Simulation summary

Within r2SCAN, of the electrons alone, at long wavelengths, LuBi(BO3)2 (R-3, rhombohedral) is found to have a RI of 1.973 and a birefringence of 0.111.

Nb3O7Cl (Pnma, orthorhombic) was studied in r2SCAN, of the electrons alone, at long wavelengths, where its RI equals 2.254 and its birefringence equals 0.182.